DFT results

## Co2Al2O5 [#194]
PBE+U results
formation energy: -2.4 eV per atom

## VCuI2H [#10], in the unit cell of VCuI2F
DFT-HSE06 results
largest spin moment on one atom: 2.099 μB